Ge2N3H in Cmc21
functional: derived from HSE06, and from the study of self-trapping (r2SCAN+rVV10, with the carrier's self-interaction removed), with any spin-orbit correction
theoretical band gap (including any spin-orbit correction) minus the self-trapped hole level depth: 3.49 eV

V5Ga2C3 in R-3m, dilute Cl solute
functional: r2SCAN meta-GGA
E_sol(Cl_C): 2.78 eV
C-site substitutional solution enthalpy of Cl at solute saturation: 4.91 eV
volume change per Cl atom substituting for C: 10.4 Å3

Zr4C3 in C2/m, (100) facet
functional: r2SCAN meta-GGA
E_ads(F) from r2SCAN: -3.17 eV

Al5Ge in Cmmm, interstitial He
functional: r2SCAN meta-GGA
remark: with the framework broken
E_bind (single He interstitial): -2.89 eV